{"compound": "V2MoO8", "space_group": "No. 35", "system": "under uniaxial strain of +2% in the [001] direction", "method": "LDA", "theoretical direct gap Eg,dir [eV]": 1.379}
{"compound": "RbAuO2", "space_group": "No. 63", "method": "PBEsol", "theoretical direct gap Eg,dir [eV]": 1.919}
{"compound": "Na3SH", "space_group": "No. 221", "method": "SCAN+rVV10", "theoretical direct gap Eg,dir [eV]": 4.105}
{"compound": "RbInO2", "space_group": "No. 166", "system": "under uniaxial strain of +3% in the [0001] direction", "method": "HSE06", "theoretical direct gap Eg,dir [eV]": 3.630}
{"compound": "CsO2Cl", "space_group": "No. 15", "method": "HSE06", "theoretical direct gap Eg,dir [eV]": 4.731, "hole effective mass (harmonic mean over directions) [m_e]": 4.088}
{"compound": "SrSnF6", "space_group": "No. 148", "method": "M06-2X", "theoretical direct gap Eg,dir [eV]": 11.53}
{"compound": "Rb2SrCd2S4", "space_group": "No. 12", "system": "-2% (001) biaxial strain", "method": "HSE06", "theoretical direct gap Eg,dir [eV]": 2.889}
{"compound": "Re2As3P5", "space_group": "No. 1", "method": "HSE06", "theoretical direct gap Eg,dir [eV]": 0.511, "hole effective mass (harmonic mean over directions) [m_e]": 0.356}